Simulation summary

Calculations on the adsorbed product of the step WF6 → WF5* + F* on Co(0001) (clean surface) (θ = 1.19 nm⁻²) with r2SCAN on r2SCAN+rVV10 geometries (remark: the product may have lower forms) yield a work function of the adsorbate-covered surface of 5.59 eV.
Calculations on the adsorbed product of the step H2 → H* + H* (H2 dissociates at a bond to H) on bare Ni(111) (coverage 1.20 per nm²) with r2SCAN on r2SCAN+rVV10 geometries (remark: the product may have lower forms) yield a work function of the adsorbate-covered surface of 5.00 eV.
With r2SCAN on r2SCAN+rVV10 geometries, we obtain for intact adsorbed GeCl4 on O(2×2)/Ru(0001) surface with hcp-site O at 1/4 ML coverage (θ = 0.99 nm⁻²) (remark: at best metastable, as a reacted form is lower) a work function of the adsorbate-covered surface of 4.88 eV.
Calculations on intact adsorbed Sn(NMe2)4 on Cu(111) (clean surface) (θ = 0.67 nm⁻²) with r2SCAN on r2SCAN+rVV10 geometries (remark: partly dissociated, with a bond stretched by over 18%; at best metastable, as a reacted form is lower) yield a work function of the adsorbate-covered surface of 4.23 eV.
With r2SCAN on r2SCAN+rVV10 geometries, we obtain for intact adsorbed Hf(NEtMe)4 on bare cubic TaN(100), distorted (coverage 0.65 per nm²) (remark: the thin slab distorts; the surface is metastable, as it has a lower form) a work function of the adsorbate-covered surface of 2.28 eV.
Calculations on intact adsorbed SiH3 on clean TiN(100) (θ = 0.86 nm⁻²) with r2SCAN on r2SCAN+rVV10 geometries yield a work function of the adsorbate-covered surface of 3.48 eV.
Calculations on intact adsorbed MeNH2 on bare Mo(110) (coverage 0.89 per nm²) with r2SCAN on r2SCAN+rVV10 geometries yield a work function of the adsorbate-covered surface of 3.84 eV.
With r2SCAN on r2SCAN+rVV10 geometries, we obtain for reacted RuO4 (split into ORu (on Ta) and 3 × O (on Ta)) on Ta(110) (clean surface) (θ = 0.81 nm⁻²) (remark: other products may be lower) a work function of the adsorbate-covered surface of 4.44 eV.
Calculations on reacted GaEt3 (split into C4H10Ga (on Al) and C2H5 (on Al)) on Al(111) (clean surface) (θ = 0.91 nm⁻²) with r2SCAN on r2SCAN+rVV10 geometries (remark: other products may be lower) yield a work function of the adsorbate-covered surface of 3.98 eV.
Calculations on intact adsorbed HNEtMe on Ir(111) (clean surface) (θ = 0.98 nm⁻²) with r2SCAN on r2SCAN+rVV10 geometries yield a work function of the adsorbate-covered surface of 4.22 eV.
With r2SCAN on r2SCAN+rVV10 geometries, we obtain for reacted SiH3Cl (split into SiH3 (on W) and Cl (on W)) on bare W(110) (coverage 0.88 per nm²) (remark: other products may be lower) a work function of the adsorbate-covered surface of 4.64 eV.